DFT results

Compound	Case	Theory	Remark	Result
H3PO4-mediated hydrolytic scission of the Si–O bond in aqueous Si(OH)3-OSn(OH)3 (a molecular model of tin silicate)	extra explicit waters: 3, etchant: 1 M, mechanism: associative	ωB97M-V/SMD//B3LYP-D4	this method missed its lab check; the change with temperature is unreliable; the metal has fewer neighbors than in many solids, so may react far more easily than its film; the metal may hold too few waters; forms with a further bridge, which can be much lower, were left out	Gibbs free energy barrier at 80 °C (largest rise from the reactants or any preceding minimum) 60.4 kJ/mol; log₁₀(k_TST/s⁻¹) per bond (80 °C, [etchant] = 1 M) 3.9; Gibbs free energy barrier at 160 °C (largest rise from the reactants or any preceding minimum) 62.8 kJ/mol; log₁₀(k_TST/s⁻¹) per bond (160 °C, [etchant] = 1 M) 5.4
aqueous cleavage of the Si-O bond of Si(OCH3)2(CH2OC(O)(C(CH3)(=CH2)))-OCH3 by OH⁻	extra explicit waters: 3, etchant: 1 M, mechanism: associative	ωB97M-V/SMD//B3LYP-D4	this method missed its lab check; the change with temperature is unreliable	Gibbs free energy barrier at 80 °C (largest rise from the reactants or any preceding minimum) 65.5 kJ/mol; log₁₀(k_TST/s⁻¹) per bond (80 °C, [etchant] = 1 M) 3.2
acid hydrolysis of the Si–N bond of Si(OH)2-NH in the Si(OH)2NH(SiH2NH)2 ring (silicon nitride cluster model) with H3O⁺ in aqueous solution	extra explicit waters: 3, etchant: 1 M, mechanism: associative	ωB97M-V/SMD//B3LYP-D4	this method missed its lab check; the change with temperature is unreliable; ωB97M-V's Si-N barriers are far below those from measured etch rates	Gibbs free energy barrier at 80 °C (largest rise from the reactants or any preceding minimum) 58.0 kJ/mol; log₁₀(k_TST/s⁻¹) per bond (80 °C, [etchant] = 1 M) 4.3; Gibbs free energy barrier at 160 °C (largest rise from the reactants or any preceding minimum) 77.2 kJ/mol; log₁₀(k_TST/s⁻¹) per bond (160 °C, [etchant] = 1 M) 3.7
the aqueous cleavage of the Ga-As bond of Ga(OH)2(H2O)-AsH2 (a cluster model of GaAs) by acid hydrolysis with H3O⁺	no further explicit waters, etchant at 1 mol/L, hydrolysis	ωB97M-V/SMD//B3LYP-D4	this method missed its lab check; the change with temperature is unreliable; the metal has fewer neighbors than in many solids, so may react far more easily than its film; the metal may hold too few waters; with so few waters the separated reactants lie too high, so the etchant seems too reactive; ωB97M-V's barriers on metals are below measured ones	Gibbs free energy barrier at 80 °C (largest rise from the reactants or any preceding minimum) 78.9 kJ/mol; log₁₀(k_TST/s⁻¹) per bond (80 °C, [etchant] = 1 M) 1.2; Gibbs free energy barrier at 160 °C (largest rise from the reactants or any preceding minimum) 78.7 kJ/mol; log₁₀(k_TST/s⁻¹) per bond (160 °C, [etchant] = 1 M) 3.5
silicon nitride wet-etch step in which aqueous H3O⁺ breaks the Si-N bond of the model cluster Si(NH2)3-N(SiH3)2 by acid hydrolysis	extra explicit waters: 3, etchant: 1 M, mechanism: associative	ωB97M-V/SMD//B3LYP-D4	this method missed its lab check; the change with temperature is unreliable; probably overstates the barrier, as another protonated group would leave first; ωB97M-V's Si-N barriers are far below those from measured etch rates	Gibbs free energy barrier at 80 °C (largest rise from the reactants or any preceding minimum) 82.0 kJ/mol; log₁₀(k_TST/s⁻¹) per bond (80 °C, [etchant] = 1 M) 0.7; Gibbs free energy barrier at 160 °C (largest rise from the reactants or any preceding minimum) 84.8 kJ/mol; log₁₀(k_TST/s⁻¹) per bond (160 °C, [etchant] = 1 M) 2.7
aqueous-phase scission of the silicon–oxygen bond in SiF3-OSi(OH)3 (a molecular model for SiO2) by the F⁻ ion	extra explicit waters: 3, etchant: 1 M, mechanism: associative	ωB97M-V/SMD//B3LYP-D4	this method missed its lab check; the change with temperature is unreliable	Gibbs free energy barrier at 80 °C (largest rise from the reactants or any preceding minimum) 44.3 kJ/mol; log₁₀(k_TST/s⁻¹) per bond (80 °C, [etchant] = 1 M) 6.3
wet-etch reaction in which aqueous OH⁻ breaks the Si-Si bond of silicon modeled as a SiH2(OH)-SiH(SiH3)2 cluster	3 extra explicit H2O, [etchant] = 1 M, direct route, no adduct	ωB97M-V/SMD//B3LYP-D4	this method missed its lab check; the change with temperature is unreliable	Gibbs free energy barrier at 80 °C (largest rise from the reactants or any preceding minimum) 72.6 kJ/mol; log₁₀(k_TST/s⁻¹) per bond (80 °C, [etchant] = 1 M) 2.1
aqueous cleavage of the Si-N bond of Si(OPO(OH)2)(OH)2-NHSiH3 (a cluster model of nitride in phosphoric acid) by HF	extra explicit waters: 3, etchant: 1 M, mechanism: associative	ωB97M-V/SMD//B3LYP-D4	this method missed its lab check; the change with temperature is unreliable; ωB97M-V's Si-N barriers are far below those from measured etch rates	Gibbs free energy barrier at 80 °C (largest rise from the reactants or any preceding minimum) 25.7 kJ/mol; log₁₀(k_TST/s⁻¹) per bond (80 °C, [etchant] = 1 M) 9.1